DFT results

[r2SCAN ΔSCF on r2SCAN+rVV10 geometries] clean C54 TiSi2(001) surface, Cl atom (bonded to Si; Cl-Si 2.05 Å; one of 2 alike) of intact adsorbed Si2Cl6, adsorbed at an areal density of 0.64/nm² (remark: not checked against measurements; the thin slab distorts; the surface is metastable, as it has a lower form; partly dissociated, with a bond stretched by over 18%; at best metastable, as a reacted form is lower; a bond of the surface opens): initial-state contribution to the Cl 2p3/2 core-level shift relative to Cl bonded to Si in gas-phase Si2Cl6, with the work function of the adsorbate-free surface added = -0.99 eV